bulk CdTe (F-43m) in which 1.56% of the tellurium sites are occupied by antimony (impurity density 2.3×10²⁰ cm⁻³), periodically repeated neutral impurity, at the pure host's r2SCAN+rVV10 lattice constants, SOC not included by TASK on r²SCAN geometries (remark: not checked against measurements; its carriers are neither clearly free nor bound) -> unfolded valence-band group velocity relative to the undoped host at the one-hole-per-dopant Fermi level 0.80, unfolded VB spectral weight retention at the one-hole-per-dopant level 56 %, antimony share of the valence band at the level one hole per dopant would reach 19 %, pre-doping valence-band weight on the substituted host atom at the energy reached by one hole per dopant 1.3 %
amorphous gallium zinc oxide with an atomic Ga:Zn ratio of 1:2, Zn atom (bonded to 4 O; 3.72 Å from the defect) (the lower in coupling of 2 such) at interstitial H (charge -1; as a hydroxyl; nearest metals Ga at 2.3 Å, Ga at 2.5 Å, Ga at 2.5 Å, Zn at 3.0 Å and Zn at 3.5 Å) by HSE06 on r²SCAN geometries (remark: such values missed their lab check; a learned potential made the glass; metals trap two of the electrons, and in HSE06 such forms are almost never as stable as charge +1) -> ⁶⁷Zn quadrupole coupling C_Q (eQV_zz/h) -11.0 MHz
exchange reaction WO2Cl2(g) + SiH2Cl2(g) → WH(O)2Cl(g) + SiHCl3(g) by PBE0-D3(BJ)//ωB97X-D3(BJ) (remark: not checked against measurements) -> ΔH‡ (298 K, singlet path, vs. separated reactants) 92.4 kJ mol⁻¹
bulk AlSb (F-43m) in which 3.12% of the antimony sites are occupied by carbon (impurity density 5.4×10²⁰ cm⁻³), periodically repeated neutral impurity, at the pure host's r2SCAN+rVV10 lattice constants, SOC not included by HSE06 on r²SCAN geometries (remark: not checked against measurements) -> penetration of the Fermi level into the valence band 0.148 eV, depth of the Fermi level below the CBM 1.810 eV
diamond cubic silicon, C_Si-F_i, M_tot = 0 μ_B at q = +1, M_tot = 1 μ_B at q = 0 by DD-r²SCAN (remark: one charge is never the lowest (negative U); such values missed their lab check) -> vertical optical ionization energy, electron to the conduction band, initial charge state 0 0.45 eV, vertical emission energy for radiative hole capture at charge state 0 0.70 eV
the aqueous oxidation of the Si-Si bond of Si(OH)3-Si(SiH3)2GeH3 (a cluster model of SiGe) by peracetic acid, 3 further explicit waters, etchant at 1 mol/L, multistep oxidation by ωB97M-V/SMD//B3LYP-D4 (remark: this method missed its lab check) -> relative electronic energy of the product complex (separated reactants set to zero) -580.6 kJ mol⁻¹
the aqueous oxidation of the Si-Ge bond of Si(GeH3)(OH)F-GeH3 (a cluster model of SiGe) by peracetic acid, 3 further explicit waters, etchant at 1 mol/L, multistep oxidation by r²SCAN-D4/SMD//B3LYP-D4 (remark: this method missed its lab check; the change with temperature is unreliable; ωB97M-V's barriers for Ge and SiGe are far above those from measured etch rates) -> log10 of the Eyring rate constant per bond (s⁻¹) at 80 °C and 1 M etchant 5.9
m-zirconium dioxide, C_O-Ga_Zr, charge 0, spin 1/2, on the O site with 3 Zr at a mean 2.09 Å, about C1 symmetry, nucleus: C with 1 O at 1.43 Å, 1 Ga at 1.92 Å and 2 Zr at 2.21 to 2.76 Å, part of the defect and with the most spin by HSE06 (remark: this charge is never the stable one) -> isotropic ¹³C hyperfine coupling constant 99.7 MHz, ¹³C anisotropic hyperfine parameter b (A∥ = a + 2b) 66.7 MHz, Voronoi spin population of the atom 0.726 electrons, N_s↑ − N_s↓ in the atom's PAW sphere 0.026 electrons, PAW-sphere p spin population of the atom 0.362 electrons
O vacancy with 2 N in place of 2 O beside it near the interface of amorphous Al2O3 on β-Ga2O3(-201), in the amorphous Al2O3, 1.1 Å away from interface 1 by HSE06 (remark: one site in one model; a metastable level; the defect moves or rebonds away from this site; includes a wider rearrangement of the stack; this method missed its lab check) -> (+1/0) CTL referenced to the VBM of β-Ga2O3 3.28 eV
sapphire (aluminum oxide), As_O defect, M_tot = 0 μ_B at q = +5, M_tot = 1 μ_B at q = +4 by r²SCAN (remark: it has rearranged away from the named sites; an unsure charge correction; such energies were too low in their lab check) -> vertical PL energy, conduction band electron captured by the defect at q = +5 4.52 eV, vertical optical ionization energy, electron to the conduction band, initial charge state +4 6.96 eV, vertical emission energy for radiative hole capture at charge state +4 0.20 eV, vertical hole photoionization energy of the defect in charge state +5 2.63 eV
Mg3CdTe4 in P-43m, C on Mg's site, an ordered alloy by HSE06 -> maximum stable charge state, q_max 2 e
clean (-111) face of HfO2 in the monoclinic phase, F atom (bonded to Hf of the surface) of reacted hexafluorobutadiene (split into C4F5 (on Hf and O) and F (on Hf)), θ = 0.76 nm⁻² by r²SCAN ΔSCF on r²SCAN+rVV10 geometries (remark: not checked against measurements; other products may be lower) -> F 1s core-electron binding-energy shift relative to molecular C4F6 in the gas phase, F bound to C at 1.35 Å -4.96 eV, initial-state part of the F 1s shift (relative to F bonded to C in gaseous C4F6, F-C 1.35 Å) -3.09 eV, final-state (screening) part of the F 1s shift (relative to F bonded to C in gaseous C4F6, F-C 1.35 Å) -1.87 eV
amorphous indium zinc oxide with an atomic In:Zn ratio of 5:1, O atom (neighbours In at 2.10 Å (which has 5 O), In at 2.12 Å (5 O), In at 2.33 Å (6 O), Zn at 2.46 Å (5 O)), defect-free, melt-quenched sample 2, broadened by 1 eV, energy scale aligned to the experimental peak of ZnO by LAK with a full core hole on r²SCAN geometries (remark: not checked against measurements; a learned potential made the glass) -> O K-edge XAS peak cross-section (1st of 3 peaks) 1.30 Mb, σ_abs at O K-edge peak 2 of 3 0.58 Mb, O K-edge XANES peak cross-section (peak 3 of 3) 0.40 Mb
cyclo[CH2CH2CH2CH2CH2CH2CH2CH2]* on Al/Cu-terminated η2 CuAl (001) (cell axes b < c < a) by detailed balance with unit sticking on r²SCAN+rVV10//rev-vdW-DF2 (remark: the same calculation in rev-vdW-DF2 missed its lab check on binding energies) -> lg(k_des/s⁻¹) at T = 200 °C 10.2, lg(k_des/s⁻¹) at T = 300 °C 11.2, lg(k_des/s⁻¹) at T = 400 °C 11.9
gaseous InCl(NEt2), name: chloro(diethylamido)indium by G0W0@ωB97X-D3(BJ)//ωB97X-D3(BJ) (remark: not checked against measurements) -> vertical ionization energy from occupied level 7 (counted from the HOMO, degenerate levels as one) 12.5 eV, vertical ionization energy from occupied level 8 (counted from the HOMO, degenerate levels as one) 12.9 eV, vertical ionization energy from occupied level 9 (counted from the HOMO, degenerate levels as one) 12.9 eV, vertical ionization energy from occupied level 10 (counted from the HOMO, degenerate levels as one) 13.6 eV, vertical ionization energy from occupied level 11 (counted from the HOMO, degenerate levels as one) 13.6 eV, vertical ionization energy from occupied level 12 (counted from the HOMO, degenerate levels as one) 13.9 eV
wurtzite aluminum nitride, Y_Al-V_N, charge -1, spin 1, about Cs symmetry, nucleus: N with 4 Al at 1.91 to 1.95 Å and 1 Y at 2.89 Å, 2.89 Å from the atom with the most spin by r²SCAN on HSE06 geometries (remark: the ground state is unsure) -> ¹⁴N nuclear quadrupole coupling constant 0.40 MHz, Voronoi spin population of the atom 0.059 electrons
reaction SiN(CH2CH(CH3)(O))(CH3)2* → dmap* + Si* on Ni(111), dmap: 1-dimethylamino-2-propoxide by optB88-vdW//rev-vdW-DF2 (remark: not checked against measurements) -> reaction energy at infinite separation of the adsorbed species -0.39 eV
Ge(100)-(2×1), with one Cl on each dimer atom, etch step Br(g) → Br (on the site's own Ge), with none of the surface's bonds parted (the first reaction of Br• near the Ge-Ge dimer bond of (*Ge)2(*GeCl)GeCl), 1.28 nm² cell by HSE06-D3(BJ)//r²SCAN+rVV10 (remark: this method missed its lab check on barriers; a barrierless path may exist; another bond may react more easily; its electronic state is in doubt; semilocal DFT tends to lower or remove radicals' barriers; the etchant has already bound at the start; the saddle may be that of another motion) -> activation barrier relative to the initial state 0.17 eV
V2N in P-31m, Zn migration by the vacancy mechanism, on V's site, paired with a vacancy of V by r²SCAN (remark: not checked against measurements; a structure wasn't relaxed in its final electronic state; activation energies built on it missed their lab check) -> migration barrier within the (001) plane 2.64 eV, upper-bound activation energy for migration in three dimensions 2.81 eV, highest saddle-point energy for solute jumps, relative to the most stable solute–vacancy pair 0.57 eV
(100) AgCl, reaction Ag* + Cl* + Hhfac(g) → Ag vacancy + Ag(hfac)(g) + HCl(g) at a top Ag atom (originally bonded to 4 Cl), A = 1.81 nm² per surface cell by HSE06-D3(BJ)//r²SCAN+rVV10 (remark: r2SCAN+rVV10 missed its lab check on which materials etch; the whole slab distorted, so it may not be the real surface) -> overall ΔE per removed atom 3.30 eV
gas-phase reaction Ru(C2H5)Cp(CO)2 + SiH3NHSiH3 → Ru(N(SiH3)2)Cp(CO)2 + C2H6, second reactant: a molecular model of an imide bridge; surface modeled: silicon nitride by transition-state theory with Eckart tunneling on ωB97M-V//ωB97X-D3(BJ) (remark: not checked against measurements; one step's saddle wasn't found in DFT) -> log10(k_∞/cm³ molecule⁻¹ s⁻¹) at 100 °C -42.3, log10(k_∞/cm³ molecule⁻¹ s⁻¹) at 200 °C -36.7, log10(k_∞/cm³ molecule⁻¹ s⁻¹) at 300 °C -33.0, log10(k_∞/cm³ molecule⁻¹ s⁻¹) at 400 °C -30.4
disilicon dinitride oxide in Cmc2_1, Co_Si defect, charge -1, spin 2, about C1 symmetry, nucleus: Si with 1 O at 1.59 Å and 3 N at 1.73 to 1.74 Å, 3.16 Å from the atom with the most spin by HSE06 (remark: the isotropic part lacks core polarization) -> Fermi-contact hyperfine coupling a for silicon-29 -5.54 MHz, anisotropic HF interaction constant b for ²⁹Si (defined by A∥ = a + 2b) -0.90 MHz
interstitial Na in amorphous Ta39Al14N47, geometry-optimized from the largest cavities, site average by r²SCAN (remark: not checked against measurements; a learned potential made the glass) -> insertion energy relative to bulk Na 0.93 eV
aqueous oxidation of the Si-P bond of SiH2(OH)-PH2 (a cluster model of phosphorus-doped silicon) by H2O2 with HCl, stepwise oxidation mechanism, with 3 additional explicit waters, etchant as a preformed complex at 1 M by B3LYP-D4/C-PCM (remark: this method missed its lab check) -> increase in Gibbs energy at 25 °C across the pair of points setting the barrier in ωB97M-V 79.8 kJ mol⁻¹
rhombohedral yttrium oxyfluoride, N_O defect by DD-RSH-CAM (remark: this method missed its lab check on levels) -> emission linewidth at 300 K for electron capture by the 0 charge state 0.71 eV
adsorbed O3 on Rh(111) (cyclopentadienyl precoverage 1.9 nm⁻²), lateral cell area: 1.57 nm² by r²SCAN+rVV10//rev-vdW-DF2 (remark: the same calculation in rev-vdW-DF2 missed its lab check on clean surfaces; the energy of spin polarization is rev-vdW-DF2's; includes a transfer of charge that depends on the cell, and is probably overstated; an adsorbed state may be short-lived; only a state on top of the layer, and a chemisorbed one may have been missed; it may split as it lands; the slab's lower magnetic state isn't used) -> binding energy to the surface (negative if bound) -0.92 eV
Na2Si2O5 with an amorphous structure, reaction Si-O + HF → Si-F + H-O of one molecule with one Si-O bond, for one representative 1.67 Å Si–O bond, attacked Si coordinated by 4 O, leaving O by 2 Si, Si–O–Si angle 128° by r²SCAN+rVV10 (remark: a learned potential made the glass; other bonds change too; the highest of 2 saddles; rough, as the saddle's unstable mode wasn't resolved) -> ΔZPE‡ relative to the separated gas molecule and glass host 0.08 eV
the reaction AlCl* → Al* + Cl* on Al/Rh-terminated RhAl(110) precovered with 8.9 O per nm², 1.01 nm² cell by rev-vdW-DF2 (remark: this method missed its lab check on clean surfaces' barriers; the surface itself rearranges; the saddle has no imaginary mode on a rigid slab; the layer rearranges into a higher form than its reference, and a lower one may exist; may include a further rebuilding of the surface) -> reverse barrier referenced to the products adsorbed separately 0.93 eV
amorphous oxide with a metal composition of In:Ga:Zn = 2:3:1, O atom (bonded to 1 In, 2 Ga and 1 Zn; 3.10 Å from the defect) at interstitial H (charge -1; as a hydroxyl; nearest metals Ga at 2.6 Å, Ga at 2.6 Å, Ga at 2.8 Å, Ga at 3.4 Å and Zn at 3.4 Å) by r²SCAN (remark: such values missed their lab check; a learned potential made the glass; it may ionize in a larger cell; metals trap two of the electrons, and in HSE06 such forms are almost never as stable as charge +1) -> ¹⁷O quadrupolar coupling constant C_Q -2.33 MHz, η (EFG) 0.54
bare bixbyite In2O3(111), etch step CH2F2(g) → CH2F (on 1 O) + F (on 2 In) (CH2F2 breaking its C-F bond), 1.78 nm² cell by r²SCAN+rVV10 (remark: not checked against measurements) -> reaction barrier measured from the adsorbed initial state 1.74 eV, E(TS) − E(separated reactants) 1.00 eV, activation energy of the reverse reaction 3.26 eV
S vacancy near the interface of amorphous HfO2 on monolayer MoS2, 1.5 Å inside the 1L-MoS2 from interface 1, site with 3 bonds to Mo by TASK (remark: one site in one model; shallow levels aren't counted; a nearby site is lower; a lower state of another sort isn't counted; a broken-symmetry spin state) -> charge state of lowest formation energy for E_F at the MoS2 monolayer VBM 1 e, q_stable (E_F = E_CBM of monolayer MoS2) -1 e
gaseous NiCl2(cod), name: dichloro(1,5-cyclooctadiene)nickel by G0W0@ωB97X-D3(BJ)//ωB97X-D3(BJ) (remark: not checked against measurements) -> vertical ionization energy from occupied level 13 (counted from the HOMO, degenerate levels as one) 12.3 eV, vertical ionization energy from occupied level 14 (counted from the HOMO, degenerate levels as one) 12.3 eV, vertical ionization energy from occupied level 15 (counted from the HOMO, degenerate levels as one) 12.3 eV, vertical ionization energy from occupied level 16 (counted from the HOMO, degenerate levels as one) 12.5 eV, vertical ionization energy from occupied level 17 (counted from the HOMO, degenerate levels as one) 13.0 eV, vertical ionization energy from occupied level 18 (counted from the HOMO, degenerate levels as one) 13.1 eV